Calculated properties

[B2GP-PLYP-D3(BJ)//ωB97X-D3(BJ)] the gas-phase dissociative ionization e⁻ + La(NH2)(OEt)2 → La(NH2)(OEt) + OEt⁺ (rearranged) + 2 e⁻ (remark: not checked against measurements): 0 K thermochemical threshold energy = 10.96 eV
[CCSD(T)//ωB97X-D3(BJ)] gas-phase ion-pair dissociation e⁻ + Rh(C3H5)(CO)₂ → Rh(CO)₂⁻ + C3H5⁺ + e⁻ (remark: not checked against measurements): 0 K thermochemical threshold energy = 9.35 eV